First-principles data

La3FeBi (R3m) (+2% biaxial strain in the (0001) plane, other dimensions held) was studied in DFT-HSE06 (remark: without LO-TO splitting), where its top zone-centre optical mode equals 140 cm-1.
Within DFT-HSE06, rhombohedral ordered Ga0.5Al0.5O (R-3m) (under uniaxial strain of +2.4% in the [1-100] direction, other dimensions fixed) (remark: without LO-TO splitting) is found to have a top zone-centre optical mode of 716 cm-1.
orthorhombic Rb2TlI3 (Immm) (+0.75% isotropic strain within the (001) plane) was studied in DFT (LDA) (remark: without LO-TO splitting), where its top zone-centre optical mode equals 96 cm-1.
orthorhombic AlBN2 (Pmn21) was studied in DFT-PBEsol (remark: without LO-TO splitting), where its top zone-centre optical mode equals 993 cm-1.
Within DFT-r2SCAN, MgCd2O3 (P-3m1) (+1.5% biaxial strain in the (0001) plane) (remark: without LO-TO splitting) is found to have a top zone-centre optical mode of 508 cm-1.
Within DFT-r2SCAN, orthorhombic NbSi2 (Cmcm) (+1.2% isotropic strain within the (001) plane) (remark: without LO-TO splitting) is found to have a top zone-centre optical mode of 439 cm-1.
tetragonal NaBaSF (P4/nmm) was studied in DFT-r2SCAN (remark: without LO-TO splitting), where its top zone-centre optical mode equals 322 cm-1.
Ag8CuNi (Cmmm) (+3% biaxial strain in the (001) plane, other dimensions held) was studied in PET-OMAD-S (machine-learned potential) (remark: without LO-TO splitting), where its top zone-centre optical mode equals 186 cm-1.